Calculated properties

Sb2Te3 (space group #166), nanosheet, 3 layers by r2SCAN+D4 => theoretical bandgap 0.32 eV; vs expt.: bulk Sb2Te3 (tetradymite, R-3m): band gap = 0.3 eV (298 K)
1T-PtSe2 (space group P-3m1), Sn substituting for Pt, under +2.4% of biaxial strain in the (0001) plane, 1 in 9 by PBE => N(E) within ~0.4 eV of E_F 0.277 states/eV per atom
stannite Cu2MnS4Sn, Br-for-S substitution, 6.25% Br by PBE => N(E) within ~0.4 eV of E_F 0.204 states/eV per atom, spin polarization near the Fermi level 2.66 %, total magnetic moment per cell 18.97 Bohr magnetons, largest single-site spin moment (m_max) 3.918 Bohr magnetons
Si2TiZr(1 0 0) surface (space group #11), 5.1 Å film by LDA (remark: doubtful: it includes the strain energy of another functional's geometry) => surface formation energy 2.14 J m⁻²
Si5Sn3 (space group #160), neutral Si monovacancy (site 2 of 5), 32-atom cell by r2SCAN+rVV10 => N(E) within ~0.4 eV of E_F 0.129 states/eV per atom
LaCuSi (space group P63/mmc), Ga substituting for Si, 1 in 8 by PET-MAD-S 1.6 (machine-learned potential) => substitution energy E_sub 0.63 eV
O4Sn3Zn (space group #25), nanosheet, 2 layers by r2SCAN+D3(BJ) => nearest-neighbor distance averaged over all atoms 2.090 angstrom, out-of-plane distance between the outermost atoms 7.114 angstrom, average layer-to-layer distance 4.816 angstrom
Cu3Au-type Ir3V(1 1 1) surface, 8.8 Å film by r²SCAN => N(E) within ~0.2 eV of E_F 0.914 states/eV per atom